Calculated properties

GGA-PBEsol gives tetragonal Pt10AlGaAs2 (platinum aluminum gallium arsenide) (No. 139) a lowest ω_opt(Γ) (< 0 if imaginary) of 19.89 cm⁻¹. GGA-PBEsol gives tetragonal TaPt2Al2Ge (tantalum platinum aluminum germanide) (No. 139) a lowest ω_opt(Γ) (< 0 if imaginary) of -48.36 cm⁻¹.